DFT results

Compound & Symmetry & Case & experiment & Method & Remark & Result \\
\hline
W-Mo-Pt-Ag compound WMo₃Pt₂Ag₂ & Pm & Mg replacing Ag (MgAg) (next to 2 Ag, 6 Mo and 4 Pt), with 12.5% magnesium & - & r2SCAN & - & density of electronic states g(E) within roughly 0.4 eV on either side of the Fermi level 0.753 states/eV per atom \\
MoAl5 & P6322 & neutral Mo vacancy, 48-atom cell & - & WC & - & density of electronic states g(E) within roughly 0.4 eV on either side of the Fermi level 0.245 states/eV per atom \\
Hf₂SSeTe₂ & Cm & Cl replacing S (ClS) (site 2 of 2), 1/4 substitution & - & LDA & - & density of electronic states g(E) within roughly 0.4 eV on either side of the Fermi level 0.250 states/eV per atom \\
HfOTe & P3m1 & N replacing O (NO), with 25% nitrogen & - & PBEsol & - & density of electronic states g(E) within roughly 0.4 eV on either side of the Fermi level 0.146 states/eV per atom \\
ordered Ta₀.₅Nb₀.₅Te₂ & P6̄m2 & neutral Ta vacancy defect (VTa), 24-atom simulation cell & - & LDA & - & density of electronic states g(E) within roughly 0.4 eV on either side of the Fermi level 0.625 states/eV per atom \\
Pd-Zn compound Pd₃Zn & P6₃/mmc & neutral H at an interstitial site (Hᵢ), 24-atom simulation cell & - & PBE & doubtful & density of electronic states g(E) within roughly 0.4 eV on either side of the Fermi level 0.804 states/eV per atom \\
ordered NbAs₀.₅P₀.₅ & Imm2 & neutral Nb vacancy defect (VNb) (next to 2 As and 4 P), -0.75% biaxial strain in the (001) plane ({001} in the parent tetragonal cell), 36-atom supercell & - & rev-vdW-DF2 & - & density of electronic states g(E) within roughly 0.4 eV on either side of the Fermi level 0.451 states/eV per atom \\
hafnium tantalum niobium nitride HfTaNb₄N₆ & Pm & O replacing N (ON) (next to 1 Hf, 3 Nb and 2 Ta), 1/12 substitution & - & PBE & - & density of electronic states g(E) within roughly 0.4 eV on either side of the Fermi level 0.254 states/eV per atom \\
MoTiS₂Se₂ & P3m1 & neutral interstitial Mo (Moᵢ), 24-atom simulation cell & - & rVV10 & - & density of electronic states g(E) within roughly 0.4 eV on either side of the Fermi level 0.417 states/eV per atom \\
ScHf2ZrN & Cmcm & - & - & LDA (VWN) & doubtful: the average over energy may be far from the value at the Fermi level itself, and can even change the other way & density of electronic states g(E) within roughly 0.4 eV on either side of the Fermi level 0.685 states/eV per atom \\
TaAsP & C2/m & neutral As-on-Ta antisite, 36-atom cell & - & r2SCAN & - & density of electronic states g(E) within roughly 0.4 eV on either side of the Fermi level 0.222 states/eV per atom \\
La2GaAl2As & Imm2 & - & - & PW91 & - & density of electronic states g(E) within roughly 0.4 eV on either side of the Fermi level 0.347 states/eV per atom \\
BaSrSi4 & P-3m1 & - & - & PBE & - & density of electronic states g(E) within roughly 0.4 eV on either side of the Fermi level 0.274 states/eV per atom \\
V4Zn5 & I4/mmm & In substituting for Zn (8-fold site), 10% In & - & PBEsol & doubtful: the average over energy may be far from the value at the Fermi level itself, and can even change the other way & density of electronic states g(E) within roughly 0.4 eV on either side of the Fermi level 0.609 states/eV per atom \\
hafnium tantalum molybdenum carbide HfTa₂Mo₂C₅ & C2/m & neutral Ta vacancy defect (VTa), 30-atom simulation cell & - & r2SCAN+SOC & - & density of electronic states g(E) within roughly 0.4 eV on either side of the Fermi level 0.345 states/eV per atom \\
cobalt nickel silicide Co₂NiSi₆ & C2/m & Ge replacing Si (GeSi) (next to 4 Co), 1/24 substitution & - & PBE & - & density of electronic states g(E) within roughly 0.4 eV on either side of the Fermi level 0.240 states/eV per atom \\
rock-salt TiN & - & - & shear modulus 192 GPa (cubic), Young's modulus 350 GPa, C11 625 GPa (cubic), C12 171 GPa (cubic), C44 170 GPa (cubic) & PBEsol & - & density of electronic states g(E) within roughly 0.4 eV on either side of the Fermi level 0.396 states/eV per atom; Hill-averaged shear modulus G_H 188.6 GPa; E_Hill 468.1 GPa; c11 609.4 GPa; c12 147.7 GPa; c44 164.7 GPa \\
Ir-Co compound IrCo₃ & Cmmm & - & - & PBE & - & density of electronic states g(E) within roughly 0.4 eV on either side of the Fermi level 1.249 states/eV per atom; spin polarization around the Fermi energy -38.46 %; largest local magnetic moment (spin contribution) 1.832 μ_B \\
Ta2Si & Fm-3m & neutral Ta vacancy, 24-atom cell & - & r2SCAN & - & density of electronic states g(E) within roughly 0.4 eV on either side of the Fermi level 0.565 states/eV per atom \\
ordered Ta₀.₅Nb₀.₅C & P6̄m2 & - & - & TPSS & - & density of electronic states g(E) within roughly 0.4 eV on either side of the Fermi level 0.420 states/eV per atom \\
MnFeSb & P-62m & - & - & PBEsol & - & density of electronic states g(E) within roughly 0.4 eV on either side of the Fermi level 0.766 states/eV per atom; spin polarization around the Fermi energy -46.91 %; largest local magnetic moment (spin contribution) 3.056 μ_B \\
rutile-type IrO₂ & - & F replacing O (FO), 1/16 substitution & - & PBE & - & density of electronic states g(E) within roughly 0.4 eV on either side of the Fermi level 0.458 states/eV per atom \\
TiVO4 & Cmmm & neutral H interstitial, 24-atom cell & - & r2SCAN & - & density of electronic states g(E) within roughly 0.4 eV on either side of the Fermi level 0.286 states/eV per atom; spin polarization around the Fermi energy 99.58 %; net spin magnetisation per cell 5 μ_B; largest local magnetic moment (spin contribution) 1.194 μ_B \\
lanthanum iridium germanide LaIrGe₃ & I4mm & neutral La vacancy defect (VLa), 25-atom simulation cell & - & TPSS & - & density of electronic states g(E) within roughly 0.4 eV on either side of the Fermi level 0.345 states/eV per atom \\
1T-PtSe2 & P-3m1 & neutral Li interstitial, under +2.4% of biaxial strain in the (0001) plane, 27-atom cell & - & rev-vdW-DF2 & - & density of electronic states g(E) within roughly 0.4 eV on either side of the Fermi level 0.311 states/eV per atom \\
magnesium cobalt oxide MgCoO₂ & R3̄m & Bi replacing Co (BiCo), with 25% bismuth & - & rSCAN & - & density of electronic states g(E) within roughly 0.4 eV on either side of the Fermi level 0.289 states/eV per atom; spin polarization around the Fermi energy -100 %; net spin magnetisation per cell 8 μ_B; largest local magnetic moment (spin contribution) 2.450 μ_B \\
Sr2CrHfO6 & Fm-3m & Sc substituting for Cr, 1 in 4 & - & PBEsol & - & density of electronic states g(E) within roughly 0.4 eV on either side of the Fermi level 0.259 states/eV per atom; spin polarization around the Fermi energy 99.79 %; net spin magnetisation per cell 5.002 μ_B; largest local magnetic moment (spin contribution) 1.612 μ_B \\
Be-Sc compound Be₅Sc & P6/mmm & - & - & r2SCAN & - & density of electronic states g(E) within roughly 0.4 eV on either side of the Fermi level 0.244 states/eV per atom \\
strontium palladium germanide SrPd₂Ge₂ & I4/mmm & neutral Pd-on-Ge antisite defect (PdGe), 25-atom simulation cell & - & LAK & - & density of electronic states g(E) within roughly 0.4 eV on either side of the Fermi level 0.505 states/eV per atom \\
Mn-Ru compound MnRu₃ & P6₃/mmc & neutral Ru-on-Mn antisite defect (RuMn), 24-atom simulation cell & - & LDA & - & density of electronic states g(E) within roughly 0.4 eV on either side of the Fermi level 0.881 states/eV per atom \\
PtAu & P4/mmm & - & - & LDA & - & density of electronic states g(E) within roughly 0.4 eV on either side of the Fermi level 0.782 states/eV per atom \\
CaCu5-type YCu5 & P6/mmm & neutral Cu vacancy (8-fold site), 36-atom cell & - & PBEsol & - & density of electronic states g(E) within roughly 0.4 eV on either side of the Fermi level 0.518 states/eV per atom \\